First-principles data

Hg₈Ag intermetallic (I4/mmm) by MGGAC → calculated energy gap 0.00 eV
NaLi₂MoF₆ (sodium lithium molybdenum fluoride) (R3̄) by HSE06 hybrid DFT → calculated energy gap 4.53 eV
HgCdZnSe₃ (mercury cadmium zinc selenide) (Imm2) by M06-SX → calculated energy gap 1.21 eV
Ba₂LaNbO₆ (barium lanthanum niobium oxide) (C2/m), +1.5% [010] uniaxial strain by r2SCAN meta-GGA → calculated energy gap 3.58 eV
Ti₂Nb₂WRu₃ intermetallic (P4mm), P4mm chemical order, 33% hetero-pairs by HSE06 hybrid DFT → calculated energy gap 0.00 eV
Cs₂SrSnGeTe₄ (Cm) by GW (G0W0@r²SCAN) → calculated energy gap 1.51 eV
La₆Al₂NO (Fm3̄m), under biaxial strain of -3% in the (110) plane, other dimensions fixed by r2SCAN meta-GGA → calculated energy gap 0.00 eV
MgScCuZn intermetallic (P4₂/mmc) by SCAN+rVV10 → calculated energy gap 0.00 eV
CCl₃F₃Sn (C2/m) by B3PW91 → calculated energy gap 5.55 eV
CuGaTi₂O₆ (copper gallium titanium oxide) (R3), biaxially strained by -2.4% in the (101̄0) plane by mBJ → calculated energy gap 0.79 eV
Ca₂TaZrO₆ (calcium tantalum zirconium oxide) (R3) by HSE06 hybrid DFT → calculated energy gap 0.00 eV
Zr₄SnC₂Sb (P6̄m2), at 9 gigapascals by DFT-LDA → calculated energy gap 0.00 eV
Mg₂AlBiO₆ (magnesium aluminum bismuth oxide) (R3), biaxially strained by +1.6% in the (0001) plane by r2SCAN meta-GGA → calculated energy gap 1.93 eV
C₇H₅NS₅ (P1̄), -1.5% uniaxial deformation along [100], cell otherwise fixed by r²SCAN+D4 → calculated energy gap 1.09 eV
Ca₂Ga₂O₅ (calcium gallium oxide) (Ima2), biaxially strained by -2% in the (001) plane by HSEsol → calculated energy gap 4.19 eV
AgCuBi₂O₂S₂ (P4̄m2) by GW (G0W0@r²SCAN) → calculated energy gap 1.06 eV
Sn₅S₂Se₂Te (R3m), biaxially strained by +1.6% in the (101̄0) plane by r2SCAN meta-GGA (remark: doubtful: the gap is so narrow that the bands may be crossed or inverted) → calculated energy gap 0.13 eV
GeSc₄Se₇ (P3̄m1) by HSE12s → calculated energy gap 1.64 eV
SbNO2F6 (Cmmm), at 4 GPa by HSE06+D3 → calculated energy gap 6.11 eV
2H-MoTe2 (P63/mmc) by HSE06 hybrid DFT → calculated energy gap 1.19 eV [experimental value: band gap = 1.0 eV (2H, bulk, indirect)]
BeTe (F-43m), -2.4% uniaxial strain along [110] by HSE06 hybrid DFT → calculated energy gap 2.41 eV [experimental value: unstrained BeTe (F-43m): band gap = 2.8 eV (indirect)]
SrZrPI (R3m) by MS0 → calculated energy gap 0.00 eV
C₁₄H₁₆Cl₂N₂O₆ (P1̄), at 1 gigapascals by evGW@r²SCAN → calculated energy gap 4.62 eV
Pt₆In₈Si (platinum indium silicide) (R3̄) by SCAN+rVV10 → calculated energy gap 0.00 eV
Ag₂Te₃ (silver telluride) (Fdd2), sheared by +5.4% between the [001] and [100] axes by DFT (PBEsol) → calculated energy gap 0.00 eV
SrCaSnGeSe4 (P-1) by DFT (PBEsol) (remark: doubtful: it relaxed to a cell whose proportions differ from the given one's by over 8%) → calculated energy gap 0.72 eV
Sn₂Cd₃Se₄Te (Imm2) by HSE06 hybrid DFT → calculated energy gap 0.79 eV
Cs₂CrBr₆ (cesium chromium bromide) (Fm3̄m), +2% [110] uniaxial strain by HSE06 hybrid DFT → calculated energy gap 0.00 eV
ScAg₅ intermetallic (C2/m), biaxially strained by +2% in the (010) plane by HSEsol → calculated energy gap 0.00 eV
Sr₄Li₃AgTe₄F₄ (I4̄2m) by CAM-B3LYP → calculated energy gap 6.15 eV
IrMoO₅ (iridium molybdenum oxide) (Amm2) by r2SCAN meta-GGA → calculated energy gap 0.00 eV
CdH₂ (cadmium hydride) (Pnma), fixed CaH₂ cell by r2SCAN meta-GGA → calculated energy gap 0.48 eV